When the (110) surface of Cr3GaN (P-4m2, no. 115) (terminated by a half layer of Cr, with CrGaN beneath) is calculated with DFT (r2SCAN), the surface energy is 1.88 J/m².
When chalcopyrite MgSiAs2 (I-42d, no. 122) is calculated with DFT (r2SCAN), the nearest neighbours (Si–As) is 2.36 Å and the nearest neighbours (Mg–As) is 2.62 Å.
We ran r²SCAN+rVV10 on the (001) surface of Ba2HfTe2S2 (I4/mmm, no. 139) (Te-terminated, with Ba beneath) and found that its surface energy is 0.32 J/m².
When the (11-20) surface of LiNbO3-type MgTiO3 (R3c) (ending in O over O and O, from the bulk band edges) is calculated with DFT (r2SCAN), the ionization potential is 7.66 eV.